DFT results

isolated Pd(ads) at step B (triangular microfacet) of Al(111)
functional: RPBE
remark: the same calculation in r2SCAN+rVV10 missed its lab check on metal adatoms; the adatom is metastable, as it's lower once it enters or rearranges the surface
atomic adsorption energy at the ascending step edge, relative to the free atom (negative if bound): -4.435 eV

single Pt adatom at an A step (with a square microfacet) of Os(0001)
functional: PBEsol
remark: the same calculation in r2SCAN+rVV10 missed its lab check on metal adatoms
atomic adsorption energy at the ascending step edge, relative to the free atom (negative if bound): -7.342 eV

a single Pt adatom at an A step (with a square microfacet) of Rh(111)
functional: RPBE
remark: the same calculation in r2SCAN+rVV10 missed its lab check on metal adatoms
atomic adsorption energy at the ascending step edge, relative to the free atom (negative if bound): -4.960 eV

a single Hf adatom at a close-packed step of Ir(100)
functional: RPBE
remark: the same calculation in r2SCAN+rVV10 missed its lab check on metal adatoms
atomic adsorption energy at the ascending step edge, relative to the free atom (negative if bound): -8.463 eV

isolated Zn(ads) at step B (triangular microfacet) of Pd(111)
functional: PBEsol
remark: the same calculation in r2SCAN+rVV10 missed its lab check on metal adatoms; the program warned about an electronic state
atomic adsorption energy at the ascending step edge, relative to the free atom (negative if bound): -2.855 eV

single Ru adatom at a close-packed step on the Pt(100) surface
functional: r2SCAN+rVV10
remark: this method missed its lab check on metal adatoms; the program warned about an electronic state
atomic adsorption energy at the ascending step edge, relative to the free atom (negative if bound): -5.906 eV

single Ti adatom at an A step (with a square microfacet) of Zr(0001)
functional: r2SCAN+rVV10
remark: this method missed its lab check on metal adatoms; functionals disagree on its spin; the slab's magnetism may be an artefact
atomic adsorption energy at the ascending step edge, relative to the free atom (negative if bound): -4.424 eV

single Ni adatom at an A step (with a square microfacet) of Cu(111)
functional: r2SCAN+rVV10
remark: this method missed its lab check on metal adatoms
atomic adsorption energy at the ascending step edge, relative to the free atom (negative if bound): -3.919 eV